crystal, case, functional, remark, "log10 uptake-rate ratio, W(110) over Si3N4, at 350 °C (lower bound)", upper limit of log10(R_W(110)/R_Si3N4) for uptake at 350 °C
bare W(110) versus amorphous Si3N4 with 4.3 NH2 and 4.3 NH per nm², "initial uptake of bis(tert-butylimido)bis(dimethylamido)molybdenum after the inhibitor butanal (100 Pa; a layer with a one-molecule gap in each cell wherever it stays), precursor at 10 Pa", transition-state theory on optB88-vdW//r2SCAN+rVV10 (no better than guessing on published processes), "r2SCAN+rVV10 missed its lab check on sticking probabilities; first steps on ideal surfaces, not a film's selectivity; one patch of a glass that a learned potential made; the limits are for a further step that takes 1 s or no time; the slab has a lower form; this approach missed its lab check on selectivity; uptake on W(110) is rough", -12.7, -10.6